First-principles data

[rigid-ion Morse (force field)] BaSr2CaO4 [P4/mmm, #123]: Debye temperature from elastic constants = 361.9 K
[PBEsol] Ba2Mg2Sb2O [P6_3/mmc, #194]: Debye temperature from elastic constants = 253.5 K